Compound & System & Method & Remark & Result \\
\hline
α-cristobalite SiO2(101) with 4.9 single silanols per nm² & band of the O-H stretch of weakly hydrogen-bonded OH bonded to Hf and Si (one mode per cell) at the reacting site after the step Hf-O-H* + HfCl4 → Hf-O-HfCl3* + HCl (earlier: HfCl4 binds at O-H and loses Cl as HCl, then H2O replaces the grafted group's Cl with OH, releasing HCl (three times)), 1.6 nm² cell & DFT-PBEsol & the product may have lower forms & average length of the stretching bonds 0.990 Å \\
clean (2 × 1) Si(001) surface & band of the Ge-Si stretch of SiH2 bonded to C and Ge (mixed with the motion of the slab's own bonds; one mode per cell) at the reacting site after the step SiH3CH3(g) → SiH2CH3* + H* (at the two atoms of one dimer (bare Si and bare Ge)), 2.4 nm² cell & r2SCAN+rVV10 & the product may have lower forms & average length of the stretching bonds 2.378 Å; longitudinal Cartesian force constant between the bonded atoms 8.4 eV/Å²; contribution of the assigned motion to the band 63 % \\
β-Si3N4(0001) with 6.0 NH2/nm² and 6.0 NH/nm² & band of the symmetric N-H stretch of weakly hydrogen-bonded NH2 bonded to Si (the higher in wavenumber of 2 such; 3 modes per cell) at the reacting site after the step N-H* + MoCl5 → N-MoCl4* + HCl, 1.5 nm² cell & r2SCAN+rVV10 & the product may have lower forms & average length of the stretching bonds 1.011 Å; longitudinal Cartesian force constant between the bonded atoms 42.0 eV/Å²; hydrogen-bond length from H to Cl or N 2.54 Å \\
hydroxylated (-111) face of monoclinic-phase HfO2 with singly coordinated OH at 2.3 nm⁻² and bridging OH at 2.3 nm⁻² & band of the symmetric C-H stretch of CH3 bonded to Si (the lower in wavenumber of 2 such; one mode per cell) at the reacting site after the step O-H* + SiMe2(NMe2)2 → O-SiMe2(NMe2)* + HNMe2, 1.3 nm² cell & rev-vdW-DF2 & the product may have lower forms & average length of the stretching bonds 1.107 Å \\
fully passivated Ge(100)-2×1 with one OH on each dimer atom along one side of the row and one H on each along the other & band of the O-H stretch of OH bonded to Ge (4 modes per cell) at the reacting site before the step O-H* + HfCl4 → O-HfCl3* + HCl, 1.3 nm² cell & rev-vdW-DF2 & - & average length of the stretching bonds 0.976 Å \\